formula	symmetry	functional	V/N [Å^3/atom]
monoclinic ordered Sc0.8Al0.2N	C2/m, No. 12	PBE	10.9
orthorhombic ordered Hf0.25Ti0.75O2	Immm, No. 71	PBE+U+D3(BJ)	11.1